TiAl₃(001)/ZrMo₂O₈(001) interface
functional: r2SCAN+rVV10
remark: this method failed a lab check: work of separation
work of separation: 2.71 J/m²

TaGaZn₂N₄ [I-42m, No. 121]
functional: a fit to the RPA's screening (on r2SCAN's bands)
inverse range of the screening: 1.42 Å⁻¹

Fm-3m Na2S(111) on I4/mmm Sr2TiO4(001)
functional: r2SCAN+rVV10
work of separation: 0.669 J/m²
shortest distance across: 2.25 Å
interface dipole: -0.225 eV

CaO(100)/AlP(100) interface
functional: r2SCAN+rVV10
work of separation: 1.40 J/m²
shortest distance across: 1.80 Å
interface dipole: -3.16 eV